Calculated properties

## otherwise uncovered (110) surface of InAs, reaction Ga(CH3)2* → GaCH3* + CH3(g) (desorption of a radical) at a surface As atom, periodic surface cell, 1.57 nm²
HSE06-D3(BJ)//r2SCAN+rVV10 results
remark: not checked against measurements; includes a rearrangement of the surface
desorption reaction energy: 3.06 eV

## otherwise H-terminated InN(0001)-(2×2) with N adatoms, reaction Cl* → Cl(g) (desorption of a radical) at a surface In atom, periodic surface cell, 1.30 nm²
rev-vdW-DF2//r2SCAN+rVV10 results
remark: not checked against measurements
desorption reaction energy: 3.77 eV